Cr1 N5 Ti2 Zr2(110) slab (space group I4/mmm), 8.7 Å film
functional: rMS-RPBEl
net magnetic moment μ: 0.30 Bohr magnetons per atom

D022 VPd3 (space group I4/mmm), (100) surface, 5.7 Å film
functional: PBEsol+DMFT
remark: not the ground state
theoretical bandgap: 0.00 eV

Li1 Na2 P1 Se4(100) slab (space group I-4), 7.1 Å film
functional: HISS
theoretical minimum direct band gap: 3.364 eV

Cs2TlMnCl6 (space group Fm-3m), (110) surface, 7.5 Å film
functional: HSE06
remark: doubtful: it includes the strain energy of another functional's geometry
specific surface energy: 0.13 J/m^2

Ta12 Ti1 W2 Zr1 (space group Fm-3)
functional: r2SCAN
average DOS within approximately ±0.4 eV of the Fermi level: 0.907 states/eV per atom
enthalpy of mixing ΔH_mix from the Pm-3 end members TiTa6W and ZrTa6W: -8.666 meV atom⁻¹

B1 Ir2 La1 Zn2 (space group #123), neutral antisite Zn on the B sublattice, 24-atom supercell, referenced to the pure elements
functional: r2SCAN
formation enthalpy: 2.21 eV

Au8 Hf3 In4 Zr5 (space group Amm2)
functional: HSE06
theoretical bandgap: 0.00 eV

Fr2 Nb1 Rb1 Te4 (space group I-42m)
functional: r2SCAN
hole effective mass mh* harmonically averaged over directions: 1.110 m_e

Pt2 Si3 Ta1 (space group Pmc2_1)
functional: MACE-MPA-0 (machine-learned potential)
bulk elastic modulus: 192 GPa

Ag2 Cu3 (space group P4/nmm), Mg_Ag (13-fold site), 1 in 16
functional: PBEsol
substitutional energy: -0.65 eV

Cl6 K1 Rb2 Rh1(10-10) slab (space group P-3m1), 12.1 Å film
functional: rev-vdW-DF2
EA: 3.53 eV

Mo1 Ta1 W2, (010) surface slab, about 11 Å thick (on the ordered crystal's own axes), with Ti for the outermost Mo
functional: PBEsol
average DOS within approximately ±0.2 eV of the Fermi level: 0.779 states/eV per atom